rhombohedral platinum trifluoride (space group R-3) / r²SCAN / electron effective mass: 3.10 m_e
monoclinic RbGeBr2F (space group P2_1/m) / r2SCAN+rVV10 / electron effective mass: 0.69 m_e
monoclinic Cs3Sc2PuTe6 (space group C2/m) / r2SCAN+rVV10 / electron effective mass: 12.00 m_e
beta-silver metavanadate (space group C2/m) / r²SCAN / electron effective mass: 2.90 m_e
orthorhombic Ba5AlRh2O11 (space group Pnma) / r²SCAN / electron effective mass: 11.00 m_e
tetragonal MnFeSbO6 (space group P4_2nm) / r2SCAN+U / electron effective mass: 3.50 m_e
triclinic C20H17GeN (space group P-1) / r2SCAN+rVV10 / electron effective mass: 2.60 m_e
rhombohedral NiFe(PO4)2 (space group R3) / r2SCAN+U / electron effective mass: 2.80 m_e